Simulation summary

With r²SCAN, we obtain for the (111) surface of Mg4Co7P6 in Im-3m (remark: on (111), next to Co and Mg) a barrier to splitting adsorbed CO2 in r2SCAN of 1.08 eV and a transition-state energy for splitting CO2 in r2SCAN of -0.10 eV.